Calculated properties

hybrid DFT (HSE06) predicts that Pb substituting for Tl in Pd2TlSe3 (P-3m1) (1 in 6) (remark: doubtful) has a computed widest gap in the density of states around EF of 0.570 eV.
hybrid DFT (HSE06) predicts that MoCaBa2O6 (C2/m, No. 12) (remark: doubtful: it includes the strain energy of another functional's geometry) has a formation enthalpy of -2.72 eV atom⁻¹.
PBEsol+DMFT predicts that paramontroseite vanadium(IV) oxide has a largest screened d-shell local moment in the paramagnetic phase of 0.705 μ_B and a largest instantaneous d-shell magnetic moment of 1.584 μ_B.
DFT (r2SCAN) gives InGa7 (I4/mmm) a density of 6.568 g/cm^3, a mean NN distance of 2.888 Å, a lattice constant a of 5.777 Å, a length of lattice vector c of 9.135 Å, an average distance from In to its 12 nearest neighbors of 3.005 Å and an average distance from Ga to its 12 nearest neighbors of 3.005 Å.
DFT (r2SCAN) gives a (11-20)-oriented surface of PtBa (P63/mmc, No. 194) (7.5 Å film) an electron work function of 2.56 eV.
DFT (r2SCAN) predicts that a (11-20)-oriented surface of LaCaAsSe (R3m, No. 160) (6.4 Å film) has a VBM depth below vacuum of 3.56 eV.
DFT-PBEsol gives a (100)-oriented surface of AgYS2 (C2, No. 5) (6.6 Å film) an electron affinity χ of 3.62 eV.
HISS gives a (100)-oriented surface of Y2CaAs2 (P4/mbm, No. 127) (11.6 Å film) a computed bandgap of 0.00 eV.
WC predicts that the (010) surface of Ta5Ru (Cmmm) (6.8 Å film) has a DOS near EF (about ±0.2 eV) of 1.069 states/eV per atom.
r2SCAN-L predicts that BiAg14Au (Amm2, No. 38) has a DOS near EF (about ±0.4 eV) of 0.296 states/eV per atom.
DFT-PBEsol predicts that a neutral Ca vacancy (13-fold site) in Ca6ZnAl (C2/m) (32-atom cell, from the pure elements) has a formation energy of 1.83 eV.
DFT (r2SCAN) gives V substituting for Nb in A15 Nb3Ge (Pm-3n) (1 in 24) a lattice constant a of 5.132 Å, a mean dopant–neighbour distance over the 14 closest atoms of 2.953 Å and a relative change in mean atomic volume of -0.829 %.
DFT (r2SCAN) predicts that the (10-11) surface of ZrMn6Ge6 (P6/mmm) (7.7 Å film) has a DOS near EF (about ±0.2 eV) of 0.571 states/eV per atom, a DOS spin polarization near EF of 5.34 % and a largest atomic spin magnetic moment of 3.606 μ_B.
AM05 predicts that TaMnNi6 (P4/mmm) (remark: doubtful: it includes the strain energy of another functional's geometry) has a formation enthalpy of -0.23 eV atom⁻¹.
DFT-PBEsol gives Cd(Cu) in a sheet of CuC4N2H4Cl2 (1 in 4) (remark: doubtful: two programs disagree under PBEsol) a net μ_spin per cell of 1 μ_B and a largest atomic spin magnetic moment of 0.537 μ_B.
hybrid DFT (HSE06) predicts that a (100)-oriented surface of PbSbO2I (Cmcm, No. 63) (5.7 Å film) has an electron affinity χ of 4.38 eV.
MACE-MPA-0 (machine-learned potential) predicts that Bi substituting for Nb in C15 NbCo2 (Fd-3m) (1 in 8) has a ΔE_sub of 1.46 eV.
DFT (r2SCAN) gives a neutral V vacancy in VAu (P4/nmm) (32-atom cell) a DOS near EF (about ±0.4 eV) of 0.975 states/eV per atom.
DD-r2SCANH predicts that Cl(F) in TiInNaF6 (P312, No. 149) (1 in 18) has a computed widest gap in the density of states around EF of 5.615 eV and a computed energy gap between occupied and unoccupied states of 5.615 eV.
DFT (r2SCAN) gives SnMg4GeO8 (Cm, No. 8) a formation enthalpy of -2.48 eV atom⁻¹.
hybrid DFT (HSE06) predicts that Co substituting for W in SrWO4 (C2/c) (1 in 4) has a computed widest gap in the density of states around EF of 2.177 eV, a computed energy gap between occupied and unoccupied states of 2.177 eV, a net μ_spin per cell of 3 μ_B and a largest atomic spin magnetic moment of 1.849 μ_B.
DFT-PBEsol gives AgMgCl3 (P21/m, No. 11) a formation enthalpy of -1.31 eV atom⁻¹.
DFT (r2SCAN) predicts that a (10-10)-oriented surface of TiLiRb2Cl6 (P-3m1, No. 164) (12.1 Å film) has a VBM depth below vacuum of 4.02 eV.
hybrid DFT (HSE06) predicts that a (010)-oriented surface of LaK3F6 (C2/m, No. 12) (10.0 Å film) has an electron affinity χ of 1.70 eV.